First-principles data

HgZnSTe (space group R3m); PET-OMat-S (machine-learned potential); elastic stiffness constant C44: 16.78 GPa
Hf₅AlSiC₃ (space group R3m), under biaxial strain of -1% in the (0001) plane; GGA-PBEsol; electronic density of states near the Fermi level (within about 0.2 eV): 0.313 states/eV per atom; energy relative to the unstrained structure: 3.819 meV/atom; average in-plane stress (tensile positive): -3.748 GPa
GeSi₂N₄ (space group Imma), (001) plane strained biaxially by +1.6%, remaining dimensions unchanged; GGA-PBE; calculated band gap Eg: 1.75 eV
FeCoSi₄ (space group P4/mmm); GGA-PBE; electronic density of states near the Fermi level (within about 0.4 eV): 0.602 states/eV per atom; ΔE relative to the R-3m configuration: 4.241 meV/atom
CoPtFe (space group P3m1); GGA-PBEsol; V/N: 12.6 Å^3/atom
WTiO4 (space group Cmmm), +2.25% uniaxial strain along [001]; PBE+U; D(EF): 0.590 states/eV per atom
Cs₂SnPbCl₆ (space group P4/mmm); GGA-PBEsol; ρ: 3.875 g/cm^3; ⟨dNN⟩: 2.996 Å; unit-cell parameter a: 5.562 Å; lattice constant c: 11.14 Å; average of the 6 shortest interatomic distances from the Pb site: 2.795 Å
cubic Laves phase LaAl2 (space group Fd-3m); MACE-MPA-0 (machine-learned potential); V/N: 22.4 Å^3/atom
CrNbTe₄, 2D form; DFT-LDA; vacuum work function: 4.80 eV
KYCoO3 (space group Imm2); BLYP; magnetic moment per atom: 0.17 μB/atom
PbSi₆C₇ (space group R3m); MACE-MPA-0 (machine-learned potential) (remark: without LO-TO splitting); highest optical phonon frequency at Γ: 842 1/cm
La₂MoN₂O₂ (space group P-6m2), at p = 10 GPa; MACE-MPA-0 (machine-learned potential); V/N: 15.2 Å^3/atom